Computed values

α-cristobalite SiO2(101) with 4.9 single silanols per nm², band of the O-H stretch of weakly hydrogen-bonded OH bonded to Si (one mode per cell) at the reacting site after the step Ga-O-H* + HfCl4 → Ga-O-HfCl3* + HCl (earlier: GaMe3 binds at O-H and loses Me as CH4, then H2O replaces the grafted group's Me with OH, releasing CH4 (twice)), 1.6 nm² cell by r2SCAN+rVV10 (remark: such values missed their lab check in r2SCAN+rVV10; the product may have lower forms; rough for a hydrogen-bonded group) => anharmonic wavenumber (Morse estimate) 3549 cm-1